InAs/Ga₀.₆₈₇₅In₀.₃₁₂₅Sb on InAs(001) by HSE06 + spin-orbit coupling → electron barrier from the first layer into the second 0.809 eV, hole barrier from the first layer into the second -0.747 eV, calculated first layer's gap 0.300 eV, calculated second layer's gap 0.362 eV